Crystal & Method & E_final − E_initial for the jump [eV] \\
\hline
Si⁰–Si²⁺–O pathway for silicon migration (entry 47, Si–Si distance of 2.36 Å and Si–O–Si angle of 147°) in model A of the interface between (001) silicon and SiO2 & HSE06 (CP2K, on a learned potential's structure, auxiliary basis: admm-tz2p) & -1.59 \\
a-SiO2 model D with As hopping by the O-Si(IV)-O route around site 128 (Si-O-Si = 150° and 133°) & r²SCAN (CP2K, relaxed, arrangements: 3) & -1.68 \\
B hopping along Si⁰-Si²⁺-O at a thick rough Si(001)/SiO2 interface, model C (entry 34: Si-Si 2.36 Å, Si-O-Si 138°) & r²SCAN (VASP, relaxed, arrangements: 3, mesh: 3) & -1.39 \\